DFT results

formula & space group & system & method & remark & result \\
\hline
magnesium indium sulfide (MgIn2S4) & R-3m & - & rev-vdW-DF2 & - & elastic stiffness c33 48.15 GPa; elastic stiffness c44 10.67 GPa; Hill-averaged Poisson ratio 0.299 \\
tungsten nickel gallium sulfide (W4NiGaS8) & F-43m & - & DFT (r2SCAN) & - & polycrystalline longitudinal elastic wave velocity v_l 5.085 km s⁻¹; transverse sound velocity v_t of the polycrystalline aggregate 2.392 km s⁻¹; Debye temperature (elastic) 310.2 K \\
TiFeGa & I4mm & on the lattice of VFeGa & DFT-PBEsol & - & elastic stiffness c13 212.9 GPa; elastic stiffness c33 258.4 GPa; elastic stiffness c44 83.22 GPa; Hill-averaged Poisson ratio 0.360; polycrystalline longitudinal elastic wave velocity v_l 6.479 km s⁻¹; transverse sound velocity v_t of the polycrystalline aggregate 3.028 km s⁻¹ \\
ScZr2Rh4Zn intermetallic & R-3m & -3% (11-20) biaxial strain & DFT (r2SCAN) & - & average volume per atom 16 Å3/atom \\
CuFeCoSnGe & Pmma & spins parallel & DFT (LDA) & doubtful & average volume per atom 13 Å3/atom \\
Cd3 Mg1 Se1 Te3 & P3m1 & - & HSEsol & - & computed band-gap energy 1.3 eV \\
VCo4Ga3 & Cmcm & at 10 GPa & DFT (r2SCAN) & - & computed band-gap energy 0.0 eV \\
F1 O1 P1 & P2_1 & - & M08-SO & - & computed band-gap energy 8.0 eV \\
cesium magnesium copper arsenide (CsMg2Cu2As3) & Pmmm & at 1.5 GPa & DFT (r2SCAN) & - & average volume per atom 23 Å3/atom \\
Ca1 Cd1 H1 P1 & R-3m & - & hybrid DFT (HSE06) & - & computed band-gap energy 1.7 eV \\
copper zinc tin sulfide (Cu2ZnSnS4) & I-42m & +2.25% [110] uniaxial strain, lateral dimensions fixed & DFT (r2SCAN) & - & computed minimum direct band gap 0.257 eV \\
C6H8N2 & P21/c & - & r²SCAN+D4 & - & electron effective mass m* 2.11 m_0 \\